polar Pca2₁ phase of HfO₂ with 6.25 cat.% Y and 6.25 cat.% Ta, stress-free, one Hf₂₈Y₂Ta₂O₆₄ SQS, homogeneous ferroelectric reversal, oxygen shifting across the cation planes via the Pbcm phase by r2SCAN+rVV10 => saddle-point volume per cation site 32.53 Å^3, computed band gap Eg (at the transition state) 4.26 eV
wurtzite-type AlN, film orientation (0001), biaxial strain ε = +3% by r2SCAN+rVV10 => average volume per cation 21.60 Å^3, c/a ratio 1.527, mean u parameter 0.3902, mean biaxial stress (tension positive) 12.9 GPa